| formula | space group | case | method | remark | result |
|---|---|---|---|---|---|
| hexagonal RuPt | P6̄m2 | -3% (112̄0) biaxial strain | r2SCAN+SOC | - | D(E) averaged from about 0.2 eV below to about 0.2 eV above E_F 1.163 states/eV per atom; ⟨v_F⟩ 3.810 10⁵ m/s |
| orthorhombic CoAg₂Cu | Ama2 | - | GGA-PBE | - | D(E) averaged from about 0.2 eV below to about 0.2 eV above E_F 0.732 states/eV per atom; spin polarisation in the vicinity of the Fermi level -57.40 %; max. atomic spin moment m_s 1.583 μ_B |
| LaB6 | Pm-3m | - | GGA-PBEsol | - | D(E) averaged from about 0.2 eV below to about 0.2 eV above E_F 0.130 states/eV per atom |
| monoclinic PtMoTe₄ | P2/m | at a pressure of 1 GPa | GGA-PBEsol | - | D(E) averaged from about 0.2 eV below to about 0.2 eV above E_F 0.684 states/eV per atom |
| rhombohedral Hf₄C₃N | R3̄m | +1% (0001) biaxial strain | GGA-PBE | - | D(E) averaged from about 0.2 eV below to about 0.2 eV above E_F 0.147 states/eV per atom; elastic strain energy 4.094 meV/atom; half-trace of the in-plane stress tensor (compression negative) 5.344 GPa |
| trigonal PbSi₃C₂Ge₂ | P3m1 | in the SnSi₃C₂Ge₂ lattice | GFN1-xTB (tight binding) | - | D(E) averaged from about 0.2 eV below to about 0.2 eV above E_F 0.230 states/eV per atom |
| rhombohedral InBNSb | R3m | - | PBE+D3 | - | D(E) averaged from about 0.2 eV below to about 0.2 eV above E_F 0.128 states/eV per atom |
| hexagonal WNbO₄ | P6̄m2 | -2% (0001) biaxial strain | r2SCAN+D3(BJ) | - | D(E) averaged from about 0.2 eV below to about 0.2 eV above E_F 0.429 states/eV per atom |
| monoclinic PdPtGeSi | Pm | +0.5% (001) biaxial strain | rVV10 | - | D(E) averaged from about 0.2 eV below to about 0.2 eV above E_F 0.252 states/eV per atom |
| tetragonal Nb₆PtPd | P4/mmm | in the V₆PtPd lattice | GGA-PBE | - | D(E) averaged from about 0.2 eV below to about 0.2 eV above E_F 0.797 states/eV per atom |
| RuO2 | P42/mnm | - | rSCAN | - | D(E) averaged from about 0.2 eV below to about 0.2 eV above E_F 0.531 states/eV per atom |
| orthorhombic TiTaSi₄ | F222 | at a pressure of 16 GPa | GGA-PBE | - | D(E) averaged from about 0.2 eV below to about 0.2 eV above E_F 0.240 states/eV per atom |
| W3Nb3PtAg | Pmmm | on the lattice of W3Mo3PtAg | LDA (VWN) | - | D(E) averaged from about 0.2 eV below to about 0.2 eV above E_F 0.968 states/eV per atom |
| trigonal InAlNSb | P3m1 | shear strain of +3% between the [112̄0] and [11̄00] directions | PBEsol+D3 | - | D(E) averaged from about 0.2 eV below to about 0.2 eV above E_F 0.237 states/eV per atom |
| hexagonal MnNiAl | P6₃/mmc | - | revPBE | - | D(E) averaged from about 0.2 eV below to about 0.2 eV above E_F 0.646 states/eV per atom; spin polarisation in the vicinity of the Fermi level -43.42 %; max. atomic spin moment m_s 3.003 μ_B |
| tetragonal La₂CuIn | P4/mmm | - | GGA-PBEsol | - | D(E) averaged from about 0.2 eV below to about 0.2 eV above E_F 1.156 states/eV per atom; ⟨v_F⟩ 2.572 10⁵ m/s |
| TaNbB2 | R-3m | on the lattice of TaWB2 | vdW-DF-cx | - | D(E) averaged from about 0.2 eV below to about 0.2 eV above E_F 0.192 states/eV per atom; ⟨v_F⟩ 6.324 10⁵ m/s |
| trigonal TaW₂Mo₂C₅ | P3m1 | - | r²SCAN | - | D(E) averaged from about 0.2 eV below to about 0.2 eV above E_F 0.263 states/eV per atom |
| cubic NiGeC | F4̄3m | in the NiSiC lattice | BLYP | - | D(E) averaged from about 0.2 eV below to about 0.2 eV above E_F 0.387 states/eV per atom; ⟨v_F⟩ 5.644 10⁵ m/s; max. atomic spin moment m_s 0.001 μ_B |
| orthorhombic NiSn | Pnma | -0.75% uniaxial strain parallel to [001] | GGA-PBEsol | - | D(E) averaged from about 0.2 eV below to about 0.2 eV above E_F 0.286 states/eV per atom; elastic strain energy 0.107 meV/atom; stress along the uniaxial loading direction (positive for tension) -0.307 GPa |
| hexagonal WAsI | P6̄m2 | at a pressure of 3 GPa | r²SCAN | - | D(E) averaged from about 0.2 eV below to about 0.2 eV above E_F 0.705 states/eV per atom |
| cubic Ru | Im3̄m | - | LDA | - | D(E) averaged from about 0.2 eV below to about 0.2 eV above E_F 1.831 states/eV per atom; ⟨v_F⟩ 3.899 10⁵ m/s |
| B11 TiAg | P4/nmm | - | GGA-PBEsol | doubtful | D(E) averaged from about 0.2 eV below to about 0.2 eV above E_F 0.496 states/eV per atom; ⟨v_F⟩ 3.607 10⁵ m/s |
| Nd2BiO2 | I4/mmm | +1% biaxial strain in the (001) plane | GGA-PBEsol | - | D(E) averaged from about 0.2 eV below to about 0.2 eV above E_F 2.201 states/eV per atom; spin polarisation in the vicinity of the Fermi level 93.24 %; max. atomic spin moment m_s 2.897 μ_B; elastic strain energy 1.473 meV/atom; half-trace of the in-plane stress tensor (compression negative) 1.334 GPa |